Computed values

Calculations on HfTiSe6 [Pm] with r2SCAN+D3(BJ) (remark: without LO-TO splitting) yield an ω$_{max}$(Γ) of 333 cm^-1.
With r2SCAN+D3(BJ), we obtain for BiPO2F6 [P-1] (on the lattice of SbPO2F6) (remark: without LO-TO splitting) an ω$_{max}$(Γ) of 1192 cm^-1.
With rVV10+SOC, we obtain for MgRaPH [P3m1] (-1% equibiaxial strain in (0001)) (remark: without LO-TO splitting) an ω$_{max}$(Γ) of 1020 cm^-1.
Calculations on SnMgN$_2$ [P3m1] with DFT (LDA) (remark: without LO-TO splitting) yield an ω$_{max}$(Γ) of 675 cm^-1.
Calculations on Al$_3$GaAs$_3$Sb [P3m1] with PET-MAD-S 1.6 (machine-learned potential) (remark: without LO-TO splitting) yield an ω$_{max}$(Γ) of 374 cm^-1.
With MACE-MPA-0 (machine-learned potential), we obtain for InRh$_2$Co [Fm-3m] (remark: without LO-TO splitting) an ω$_{max}$(Γ) of 197 cm^-1.
With PET-OMat-S+D3(BJ) (machine-learned potential), we obtain for C$_2$INO [P-1] (remark: without LO-TO splitting) an ω$_{max}$(Γ) of 2244 cm^-1.
With DFT (r2SCAN), we obtain for TaAlO$_4$ [P2/c] (remark: without LO-TO splitting) an ω$_{max}$(Γ) of 863 cm^-1.
Calculations on SnAs$_3$ [Pmm2] with DFT (r2SCAN) (remark: without LO-TO splitting) yield an ω$_{max}$(Γ) of 228 cm^-1.
With DFT-PBEsol, we obtain for BaPtZnGa2 [I-4m2] (remark: without LO-TO splitting) an ω$_{max}$(Γ) of 195 cm^-1.
With r2SCAN+D4, we obtain for cubic perovskite MgRbCl$_3$ (+1% equibiaxial strain in (110)) (remark: without LO-TO splitting) an ω$_{max}$(Γ) of 273 cm^-1.
With PET-MAD-S 1.6 (machine-learned potential), we obtain for NbCaBa$_2$O$_6$ [C2/m] (uniaxially strained by -4.5% along [100]) (remark: without LO-TO splitting) an ω$_{max}$(Γ) of 767 cm^-1.
With hybrid DFT (HSE06), we obtain for AlGa$_2$InAs$_4$ [Amm2] (remark: without LO-TO splitting) an ω$_{max}$(Γ) of 356 cm^-1.
With HISS+SOC, we obtain for L12 TaCo3 [Pm-3m] (+2.4% biaxial strain in the (111) plane) (remark: without LO-TO splitting) an ω$_{max}$(Γ) of 319 cm^-1.
Calculations on ZrTi$_2$C [C2/m] with hybrid DFT (HSE06) (remark: without LO-TO splitting) yield an ω$_{max}$(Γ) of 659 cm^-1.
Calculations on Cd2Ge2AsP3 [C2] with PET-MAD-S 1.6 (machine-learned potential) (remark: without LO-TO splitting) yield an ω$_{max}$(Γ) of 365 cm^-1.